{"compound": "ordered Sn0.25Si0.75", "space_group": "#156", "system": "under uniaxial strain of +1.2% in the [1-100] direction", "method": "DFT-r2SCAN", "volume [Å³ per atom]": 23.6}
{"compound": "Cd2STe", "space_group": "P-4m2", "method": "DFT-PBEsol", "volume [Å³ per atom]": 29.3}
{"compound": "ordered Sn0.2Si0.8C", "space_group": "#44", "method": "PET-MAD-S 1.6 (machine-learned potential)", "volume [Å³ per atom]": 11.4}
{"compound": "MgZnHgTe3", "space_group": "#44", "system": "(001)-plane biaxial strain: +2%", "method": "SevenNet-l3i5+D3(BJ) (machine-learned potential)", "volume [Å³ per atom]": 32.5}